DFT results

intermetallic Zr2OsCo in R-3m, #166 (+3% biaxial strain in the (110) plane, other dimensions held) was studied in PBEsol (remark: not the ground state), where its density of states within about 0.4 eV of the Fermi level equals 0.661 states/eV per atom, its largest spin moment on one atom equals 1.029 μB, its energy relative to the unstrained cell equals 35.53 meV/atom and its mean in-plane stress, positive in tension equals 10.76 GPa. Within PBEsol, Cu4As6N12O in I-43m, #217 is found to have a density of states within about 0.4 eV of the Fermi level of 0.593 states/eV per atom, a spin polarisation near the Fermi level of -20.04 % and a largest spin moment on one atom of 0.336 μB. intermetallic Ti5CrMn6 in Immm, #71 was studied in LDA (VWN), where its density of states within about 0.4 eV of the Fermi level equals 0.964 states/eV per atom. Within BEEF-vdW, intermetallic Ni8CuRhAl10 in I4/mmm, #139 (+3% biaxial strain in the (001) plane) is found to have a density of states within about 0.4 eV of the Fermi level of 0.420 states/eV per atom.